Computed values

According to PBE, GaAs [Fm-3m] (lattice fixed to that of InAs) has an average distance from each atom to its closest neighbor of 2.873 Å and an avg. NN distance at the Ga site (6 neighbors) of 2.873 Å.
According to PBEsol, TaVC2 [P4/mmm] (lattice fixed to that of TaNbC2) has an average distance from each atom to its closest neighbor of 2.217 Å and an avg. NN distance at the V site (6 neighbors) of 2.223 Å.
According to PBE, RbGa3 [I-4m2] (+2.4% biaxial strain in the (100) plane, other dimensions held) has an average distance from each atom to its closest neighbor of 2.894 Å, a minimum distance from Ga to its nearest neighbors of 2.526 Å and a longest Ga–neighbour distance in the first coordination sphere of 2.921 Å.
According to LDA, a two-dimensional (2D) nanosheet of Zr2SnPtTe8 has an average distance from each atom to its closest neighbor of 2.752 Å, a separation of the outermost nuclei along the surface normal of 3.582 Å, a cell length a of 7.701 Å, a cell length b of 13.68 Å and an avg. NN distance at the Te site (3 neighbors) of 2.831 Å.
At the PBE level, double perovskite Cs2AgAsCl6 [Fm-3m] (+2.4% uniaxial strain along [001], other dimensions held) shows an average distance from each atom to its closest neighbor of 2.801 Å, a minimum distance from Cs to its nearest neighbors of 3.738 Å and a longest Cs–neighbour distance in the first coordination sphere of 3.781 Å.
According to PBEsol, InGaAl2O6 [Cm] ([001], [010] shear strain component = +1.5%) has an average distance from each atom to its closest neighbor of 1.860 Å, a minimum distance from Al to its nearest neighbors of 1.783 Å and a longest Al–neighbour distance in the first coordination sphere of 2.112 Å.
According to PBE, InGaNAs [Pm] (+1% biaxial strain in the (001) plane, other dimensions held) has an average distance from each atom to its closest neighbor of 2.198 Å, a minimum distance from In to its nearest neighbors of 2.190 Å and a longest In–neighbour distance in the first coordination sphere of 2.525 Å.
At the PBEsol level, a two-dimensional (2D) nanosheet of NbSSe (-1.5% in-plane biaxial strain) shows an average distance from each atom to its closest neighbor of 2.488 Å, a separation of the outermost nuclei along the surface normal of 3.257 Å, a minimum distance from S to its nearest neighbors of 2.440 Å and a longest S–neighbour distance in the first coordination sphere of 2.440 Å.
According to PBE, RuCoNiSi6 [P3m1] (+1.5% biaxial strain in the (0001) plane, other dimensions held) has an average distance from each atom to its closest neighbor of 2.357 Å, a minimum distance from Ru to its nearest neighbors of 2.423 Å and a longest Ru–neighbour distance in the first coordination sphere of 2.532 Å.
According to PBEsol, V4CN3 [Cmmm] (lattice fixed to that of Nb4CN3) has an average distance from each atom to its closest neighbor of 2.135 Å and an avg. NN distance at the V site (6 neighbors) of 2.203 Å.
According to r2SCAN, Si3GeO8 [Pmmm] (+1.5% strain along the [100] axis, no transverse cell relaxation) has an average distance from each atom to its closest neighbor of 1.793 Å, a minimum distance from O to its nearest neighbors of 1.771 Å and a longest O–neighbour distance in the first coordination sphere of 1.887 Å.
According to PBE+D3(BJ), Al2BiBr [Cm] (lattice fixed to that of Al2SbBr) has an average distance from each atom to its closest neighbor of 2.595 Å and a Bi-site bond distance averaged over the first neighbor shell of 2.808 Å.
According to r2SCAN, GeSi3C3Sn [Cm] (under biaxial strain of +2.25% in the (001) plane, other dimensions fixed) has an average distance from each atom to its closest neighbor of 1.997 Å, a minimum distance from Si to its nearest neighbors of 1.896 Å and a longest Si–neighbour distance in the first coordination sphere of 2.005 Å.
At the PBEsol level, NaCrO2 [C2/m] (+3% biaxial strain in the (001) plane, other dimensions held) shows an average distance from each atom to its closest neighbor of 2.118 Å, a minimum distance from Na to its nearest neighbors of 2.388 Å and a longest Na–neighbour distance in the first coordination sphere of 2.398 Å.
According to PBEsol, a two-dimensional (2D) nanosheet of Zr4S5Se3 (+0.8% in-plane biaxial strain) has an average distance from each atom to its closest neighbor of 2.581 Å, a separation of the outermost nuclei along the surface normal of 3.262 Å, a minimum distance from S to its nearest neighbors of 2.543 Å and a longest S–neighbour distance in the first coordination sphere of 2.561 Å.
According to PBE+D3(BJ), CdSnO2 [P4mm] (lattice fixed to that of MgSnO2) has an average distance from each atom to its closest neighbor of 2.194 Å and an avg. NN distance at the Cd site (4 neighbors) of 2.239 Å.
According to PBE, GeSiO4 [I-4] (+2.25% biaxial strain in the (001) plane, other dimensions held) has an average distance from each atom to its closest neighbor of 1.658 Å, a minimum distance from Ge to its nearest neighbors of 1.756 Å and a longest Ge–neighbour distance in the first coordination sphere of 1.756 Å.
According to PBEsol, SnSi4C5 [P3m1] (under biaxial strain of +1.5% in the (0001) plane, other dimensions fixed) has an average distance from each atom to its closest neighbor of 1.911 Å, a minimum distance from Si to its nearest neighbors of 1.852 Å and a longest Si–neighbour distance in the first coordination sphere of 1.958 Å.
At the r2SCAN level, Sc5InN6 [Cmmm] (under biaxial strain of +2% in the (100) plane, other dimensions fixed) shows an average distance from each atom to its closest neighbor of 2.256 Å, a minimum distance from In to its nearest neighbors of 2.268 Å and a longest In–neighbour distance in the first coordination sphere of 2.391 Å.
According to PBEsol, AlBiFe2O6 [R3] (lattice fixed to that of TiBiFe2O6) has an average distance from each atom to its closest neighbor of 1.966 Å and an avg. NN distance at the Al site (6 neighbors) of 1.954 Å.
At the r2SCAN level, ScInO3 [R32] (+2% biaxial strain in the (0001) plane, other dimensions held) shows an average distance from each atom to its closest neighbor of 2.136 Å, a minimum distance from O to its nearest neighbors of 2.113 Å and a longest O–neighbour distance in the first coordination sphere of 2.299 Å.
According to PBE, BiTe [R-3m] (under biaxial strain of +1% in the (0001) plane, other dimensions fixed) has an average distance from each atom to its closest neighbor of 3.275 Å, a minimum distance from Bi to its nearest neighbors of 3.275 Å and a longest Bi–neighbour distance in the first coordination sphere of 3.275 Å.
According to r2SCAN, Ruddlesden-Popper Sr2TiO4 [I4/mmm] (+1.5% biaxial strain in the (100) plane, other dimensions held) has an average distance from each atom to its closest neighbor of 2.134 Å, a minimum distance from Ti to its nearest neighbors of 1.944 Å and a longest Ti–neighbour distance in the first coordination sphere of 2.000 Å.
According to r2SCAN, Hg5S4Te [I-4m2] (+3% biaxial strain in the (100) plane, other dimensions held) has an average distance from each atom to its closest neighbor of 2.656 Å, a minimum distance from S to its nearest neighbors of 2.624 Å and a longest S–neighbour distance in the first coordination sphere of 2.654 Å.
According to LDA, Zn2AsBr [P3m1] (under biaxial strain of +3% in the (11-20) plane, other dimensions fixed) has an average distance from each atom to its closest neighbor of 2.422 Å, a minimum distance from Br to its nearest neighbors of 2.629 Å and a longest Br–neighbour distance in the first coordination sphere of 3.152 Å.
According to PBEsol, Mg2H2GeO5 [Imm2] ([010], [001] shear strain component = +3%) has an average distance from each atom to its closest neighbor of 1.523 Å, a minimum distance from Ge to its nearest neighbors of 1.742 Å and a longest Ge–neighbour distance in the first coordination sphere of 1.789 Å.
At the PBEsol level, sphalerite-type CdTe (lattice fixed to that of HgTe) shows an average distance from each atom to its closest neighbor of 2.827 Å and an avg. NN distance at the Cd site (4 neighbors) of 2.827 Å.
According to PBEsol, SnGe4Si [C2] ([100], [010] shear strain component = +1.8%) has an average distance from each atom to its closest neighbor of 2.470 Å, a minimum distance from Sn to its nearest neighbors of 2.609 Å and a longest Sn–neighbour distance in the first coordination sphere of 2.713 Å.
At the PBEsol level, BaSrHfZrO6 [Pmmm] ([001], [010] shear strain component = +1.5%) (remark: doubtful: the cells may differ in a second way, such as a distortion that only some of them made, so their differences needn't come from the stated change) shows an average distance from each atom to its closest neighbor of 2.211 Å, a minimum distance from Hf to its nearest neighbors of 2.058 Å and a longest Hf–neighbour distance in the first coordination sphere of 2.091 Å.
According to PBE+D3(BJ), CuAlCl4 [P2/m] (+2.4% strain along the [100] axis, no transverse cell relaxation) has an average distance from each atom to its closest neighbor of 2.349 Å, a minimum distance from Cu to its nearest neighbors of 2.459 Å and a longest Cu–neighbour distance in the first coordination sphere of 2.632 Å.
At the LDA level, cubic antiperovskite Na3OCl (under biaxial strain of +2% in the (001) plane, other dimensions fixed) shows an average distance from each atom to its closest neighbor of 2.399 Å, a minimum distance from Cl to its nearest neighbors of 3.133 Å and a longest Cl–neighbour distance in the first coordination sphere of 3.164 Å.
At the PBE level, SnSi4 [Cm] (under biaxial strain of +1% in the (010) plane, other dimensions fixed) shows an average distance from each atom to its closest neighbor of 2.427 Å, a minimum distance from Sn to its nearest neighbors of 2.576 Å and a longest Sn–neighbour distance in the first coordination sphere of 2.641 Å.